Computed values

| Compound | Symmetry | Functional | Result |
|---|---|---|---|
| Cu7Ag2 | I4/mmm | DFT (r2SCAN) | states at the Fermi level 0.28 per eV per atom |
| Nb3AlC | Cmcm | DFT (r2SCAN) | mean interband ε2 from 800 to 2500 nm 34 |
| Sc6Zn5Al | Cmmm | DFT (r2SCAN) | computed band gap 0.00 eV |
| Cs4AuIBr2 | P2/m | r2SCAN+rVV10 | mean Bader basin volume (Cs) 41.3 Å³; mean Bader basin volume (Au) 53.9 Å³; mean Bader basin volume (I) 61.2 Å³; mean Bader basin volume (Br) 49.0 Å³ |
| ScCr6Si6 | P6/mmm | DFT (r2SCAN) | interband ε2 (3 eV) 12; interband ε2 (5 eV) 13 |
| SrMnPdAs2 | I-4m2 | hybrid DFT (HSE06) | computed band gap 0.00 eV |
| Sr2Ag3Zn | Fmmm | DFT (r2SCAN) | daylight through a 10 nm film 38 %; width of hyperbolic range 0.00 eV; mean interband ε2 from 800 to 2500 nm 18 |
| CeNiCl6 | P-31m | r2SCAN+U+rVV10 | volume 26.8 Å³ per atom |
| Sr4RhAu | P4/mmm | DFT (r2SCAN) | colour CIELAB (L*) 81; colour CIELAB (a*) 3; colour CIELAB (b*) 1; colour CIELAB (C*) 4 |
| LaAu6 | C2/c | DFT (r2SCAN) | resistivity times mean free path along worst axis 32.8 ×10⁻¹⁶ Ω m² |
| CaBi2S4 | Cmcm | r2SCAN+rVV10 | bulk over shear modulus 2.41; longitudinal sound speed 4.25 km/s; transverse sound speed 2.20 km/s; mean sound speed 2.46 km/s; Debye temperature 251 K; minimum lattice thermal conductivity 0.56 W/(m K) |
| MnPd6Sn | P4/mmm | DFT (r2SCAN) | reflectance (450 nm) 60 %; reflectance (550 nm) 61 %; reflectance (633 nm) 60 %; reflectance (650 nm) 60 % |
| Sr2Cu3O4I2 | I4/mmm | hybrid DFT (HSE06) | computed band gap 2.30 eV |
| C4H4BrCsN2O3 | P21/c | r2SCAN+rVV10 | bulk modulus 15 GPa |
| PbO2 | I4/m | DFT (r2SCAN) | electron density of states mass 0.30 m_e; effective density of conduction states at 300 K 4.1e+18 per cm³; distance to the next conduction band 2.56 eV; hole mass 12 m_e; hole density of states mass 12 m_e; effective density of valence states at 300 K 1.1e+21 per cm³ |
| HfMoCr | Imma | DFT (r2SCAN) | states at the Fermi level per eV per atom of its element (Hf 5d) 0.50; states at the Fermi level per eV per atom of its element (Mo 4d) 0.38; states at the Fermi level per eV per atom of its element (Cr 3d) 0.60 |